Calculated properties

At the transition-state theory on ωB97M-V//r2SCAN+rVV10 level, the reaction O-H* + HfCp(NMe2)3 → O-Hf(C5H5)(NMe2)2* + HNMe2 (HfCp(NMe2)3 = (cyclopentadienyl)tris(dimethylamido)hafnium) at a full inhibitor layer of 1,3-dimethylimidazol-2-ylidene (bound by IMe + H* → C5H9N2*; 0.8 per nm²) on a-HfO2 with an OH site density of 6.7 sites/nm² (1.19 nm² cell, gas at 10 Pa) (remark: not checked against measurements; from a constrained structure, not a true saddle; one patch of a glass that a learned potential made; the rate leaves out the wait in a deeper state, so may be far too fast; the top may be a constrained point on the way into the layer; with estimated vibrations) shows a decadic logarithm of the reverse reaction rate constant, k in s⁻¹, at 250 °C of -2.0 and a log10 of the reaction probability per surface collision at 250 °C of -0.9.
According to transition-state theory on optB88-vdW//r2SCAN+rVV10, the reaction [C8H17S]* + MoCl5 → Cl* + [C8H17S]MoCl4 at a full inhibitor layer of 1-octanethiol (bound by OctSH → C8H17S* + ½ H2; 6.1 per nm²) on bare (110) face of tungsten (1.48 nm² cell, gas at 10 Pa) (remark: not checked against measurements; a higher saddle may lie on the way; from a constrained structure, not a true saddle; other bonds change too; the top may be a constrained point on the way into the layer; with estimated vibrations) has a decadic logarithm of the reverse reaction rate constant, k in s⁻¹, at 400 °C of 5.2.
According to transition-state theory on r2SCAN+rVV10, the reaction MoCl5 → MoCl5* (between the inhibitors) at a full inhibitor layer of aniline (bound by aniline → C6H6N* + ½ H2; 3.7 per nm²) on bare (110) face of copper (1.08 nm² cell, gas at 10 Pa) (remark: not checked against measurements; each molecule is taken to wait as the bound ion; from a constrained structure, not a true saddle; the top may be a constrained point on the way into the layer; with estimated vibrations) has a decadic logarithm of the reverse reaction rate constant, k in s⁻¹, at 400 °C of 8.1.
According to transition-state theory on optB88-vdW//r2SCAN+rVV10, the reaction [C4H9O3P]H* + MoCl5 → [C4H9O3P]MoCl4* + HCl at a full inhibitor layer of butylphosphonic acid (bound by BuPO3H2 → PC4H10O3* + ½ H2; 5.2 per nm²) on clean c-TaN(100), distorted (1.54 nm² cell, gas at 10 Pa) (remark: not checked against measurements; each molecule is taken to wait as the bound ion; the ideal slab's distortion is peculiar to this cell; with estimated vibrations) has a decadic logarithm of the reverse reaction rate constant, k in s⁻¹, at 400 °C of 12.8 and a log10 of the reaction probability per surface collision at 400 °C of -14.5.
According to transition-state theory on r2SCAN+rVV10, the reaction RuO4 → RuO3* + O* at a full inhibitor layer of (dimethylamino)dimethyl(octyl)silane (bound by SiMe2(nOct)(NMe2) → SiC12H28N* + ½ H2; 1.1 per nm²) on pristine TiN(100) (1.78 nm² cell, gas at 10 Pa) (remark: not checked against measurements; from a constrained structure, not a true saddle; other bonds change too; with estimated vibrations) has a decadic logarithm of the reverse reaction rate constant, k in s⁻¹, at 250 °C of 11.2 and a log10 of the reaction probability per surface collision at 250 °C of 0.0.
According to transition-state theory on optB88-vdW//r2SCAN+rVV10, the reaction O-H* + Ru(EtCp)2 → O-Ru(EtCp)* + EtCpH (Ru(EtCp)2 = bis(ethylcyclopentadienyl)ruthenium) at a full inhibitor layer of butanethiol (bound by BuSH + OH* → C4H9S* + H2O; 4.1 per nm²), less one molecule per cell, on Mo native oxide, modeled as a-MoO3 with 4.1 OH/nm² (1.46 nm² cell, gas at 10 Pa) (remark: not checked against measurements; a spectator ligand has slipped on or left its metal; from a constrained structure, not a true saddle; its electronic state is in doubt; one patch of a glass that a learned potential made; other bonds change too; with estimated vibrations) has a decadic logarithm of the reverse reaction rate constant, k in s⁻¹, at 250 °C of 7.8.
According to transition-state theory on optB88-vdW//r2SCAN+rVV10, the reaction HfCp2Me2 → C12H15Hf* + H* (by C-H scission; HfCp2Me2 = bis(cyclopentadienyl)dimethylhafnium) at a full inhibitor layer of (dimethylamino)trimethylsilane (bound by SiMe3(NMe2) → SiC5H14N* + ½ H2; 1.9 per nm²), less one molecule per cell, on bare (0001) face of ruthenium (1.57 nm² cell, gas at 10 Pa) (remark: not checked against measurements; an unconfirmed saddle; no path to this product was searched; the inhibitors move aside, over an unknown barrier; with estimated vibrations) has a decadic logarithm of the reverse reaction rate constant, k in s⁻¹, at 250 °C of 4.9.
According to transition-state theory on rev-vdW-DF2//r2SCAN+rVV10, the reaction MoOCl(μ-O)* + H2 → MoHCl(OH)(μ-O)* on Si(100)-(2×1), with one H on each dimer atom, carrying the product of Si-H* + MoO2Cl2 → Si-MoO2Cl* + HCl (with one of its O inserted into a bond of the surface) (1.18 nm² cell, gas at 10 Pa) (remark: not checked against measurements; a barrierless path may exist; a spin crossing wasn't calculated; its electronic state is in doubt; the path runs on past a lower product; the path was followed in a higher electronic state; the precursor's own reaction is doubtful) has a decadic logarithm of the reverse reaction rate constant, k in s⁻¹, at 250 °C of 4.2.